First-principles data

monoclinic La2Cr2C3 (C2/m), copper atom occupying a chromium lattice site, 1 in 8 / DFT-r2SCAN / density of states N(E) averaged over approximately EF ± 0.4 eV 0.627 states/eV per atom
tetragonal MoNiAu2 (P4mm) / DFT-HSE06 (remark: doubtful: the cell's symmetry or starting geometry may have kept it from a lower structure) / density of states N(E) averaged over approximately EF ± 0.4 eV 0.527 states/eV per atom
cubic Sr2SnBiO6 (Fm-3m) / DFT-HSE06 / density of states N(E) averaged over approximately EF ± 0.4 eV 0.094 states/eV per atom
tetragonal Ta2W2Ru (I4/mmm), neutral ruthenium antisite on the tantalum site, 25-atom cell / DFT (LDA) / density of states N(E) averaged over approximately EF ± 0.4 eV 0.696 states/eV per atom
tetragonal Nb4VGa3 (I4/mcm) / DFT-r2SCAN / density of states N(E) averaged over approximately EF ± 0.4 eV 0.632 states/eV per atom
cubic RuIr3 (Pm-3m), neutral ruthenium vacancy, 32-atom cell / DFT-HSE06 / density of states N(E) averaged over approximately EF ± 0.4 eV 0.658 states/eV per atom
orthorhombic MgSc2SnSi (Pmc2_1) / DFT-HSE06 / density of states N(E) averaged over approximately EF ± 0.4 eV 0.282 states/eV per atom
MnAl (Pm-3m) / DFT-HSE06 / density of states N(E) averaged over approximately EF ± 0.4 eV 0.322 states/eV per atom / spin polarization near EF -46.74 % / maximum spin magnetic moment on a single atom 3.732 μB; vs measured: MnAl (τ, P4/mmm): ordered moment 1.94 μB (for Mn)
hexagonal Co4PdNi (P-6m2), neutral cobalt vacancy (next to 9 Co and 3 Pd), 54-atom cell / DFT-PBEsol / density of states N(E) averaged over approximately EF ± 0.4 eV 0.951 states/eV per atom / spin polarization near EF -59.41 % / maximum spin magnetic moment on a single atom 1.803 μB
orthorhombic Sc4Sb3Se (Pmm2), neutral scandium antisite on the antimony site (site 1 of 3), 32-atom cell / SOGGA / density of states N(E) averaged over approximately EF ± 0.4 eV 0.657 states/eV per atom
orthorhombic Zr3Ni4Si4 (Immm) / r2SCAN+rVV10 / density of states N(E) averaged over approximately EF ± 0.4 eV 0.375 states/eV per atom
tetragonal TiMo2Al2 (P4/mbm), neutral titanium vacancy, 30-atom cell / r2SCAN-L / density of states N(E) averaged over approximately EF ± 0.4 eV 0.492 states/eV per atom
orthorhombic ordered V2Al0.5Ga0.5 (Cmmm) / DFT-r2SCAN / density of states N(E) averaged over approximately EF ± 0.4 eV 0.875 states/eV per atom / energy of mixing ΔE_mix (reference states: V2Ga and V2Al, both in space group I4/mmm) 5.711 meV/atom
cubic ordered Mg0.5Zn0.5Ni2 (F-43m), silver atom occupying a zinc lattice site, 1 in 4 / optB86b-vdW / density of states N(E) averaged over approximately EF ± 0.4 eV 0.935 states/eV per atom
TiRu3Al2 (P4/mmm), neutral Al-on-Ru antisite (next to 8 Al), 24-atom cell / DFT-PBEsol / density of states N(E) averaged over approximately EF ± 0.4 eV 0.441 states/eV per atom
Hf3ZrN2 (C2/m), neutral N vacancy (next to 5 Hf and 1 Zr), 36-atom cell / DFT-PBEsol / density of states N(E) averaged over approximately EF ± 0.4 eV 0.673 states/eV per atom